Computed values

- Al6P5As [P3m1]: DFT-PBE average electron effective mass 0.35 m_0
- orthorhombic In<sub>2</sub>GaAlN<sub>4</sub> [Fmm2, no. 42]: DFT-r2SCAN mean atomic volume 13.1 Å^3/atom